{"formula": "barium aluminum tantalate (Ba2AlTaO6)", "sg": "Fm-3m", "case": "temperature: 300", "xc": "r²SCAN", "r2SCAN Boltzmann-transport lattice thermal conductivity κl along the best-conducting direction at 300 K [W m⁻¹ K⁻¹]": 8.90, "direction-averaged phonon thermal conductivity of the isotopically pure crystal at 300 K from the Boltzmann transport equation with r2SCAN [W m⁻¹ K⁻¹]": 8.94, "τ_4ph⁻¹/τ_tot⁻¹ for heat-carrying modes (r2SCAN-BTE, T = 300 K) [%]": 4, "phonon mean free path at 50% cumulative lattice thermal conductivity at 300 K (BTE, r2SCAN) [nm]": 54.6, "BTE-calculated LTC along the a axis at 300 K using r2SCAN [W m⁻¹ K⁻¹]": 8.90, "lattice contribution to the thermal conductivity along b at 300 K (Boltzmann transport, r2SCAN meta-GGA) [W m⁻¹ K⁻¹]": 8.90}
{"formula": "RaPdPtO4", "sg": "Pnma", "case": "temperature: 300", "xc": "r²SCAN", "r2SCAN Boltzmann-transport lattice thermal conductivity κl along the best-conducting direction at 300 K [W m⁻¹ K⁻¹]": 17.00, "direction-averaged phonon thermal conductivity of the isotopically pure crystal at 300 K from the Boltzmann transport equation with r2SCAN [W m⁻¹ K⁻¹]": 9.54, "τ_4ph⁻¹/τ_tot⁻¹ for heat-carrying modes (r2SCAN-BTE, T = 300 K) [%]": 3, "phonon mean free path at 50% cumulative lattice thermal conductivity at 300 K (BTE, r2SCAN) [nm]": 21.7, "BTE-calculated LTC along the a axis at 300 K using r2SCAN [W m⁻¹ K⁻¹]": 3.29, "lattice contribution to the thermal conductivity along b at 300 K (Boltzmann transport, r2SCAN meta-GGA) [W m⁻¹ K⁻¹]": 17.00}